{"compound": "cubic yttrium(III) oxide", "system": "germanium-for-yttrium substitution adjacent to a nitrogen-for-oxygen substitution, charge +3, spin 1/2, on the Y site with 6 O at a mean 2.28 Å, about C1 symmetry, nucleus: Y with 5 O at 2.16 to 2.28 Å, 3.27 Å from the atom with the most spin", "method": "HSE06", "remark": "the isotropic part lacks core polarization", "smallest-magnitude principal component of A(⁸⁹Y) [MHz]": -0.07, "intermediate-magnitude principal component of A(⁸⁹Y) [MHz]": -0.07, "⁸⁹Y hyperfine A-tensor eigenvalue of largest magnitude [MHz]": -1.05}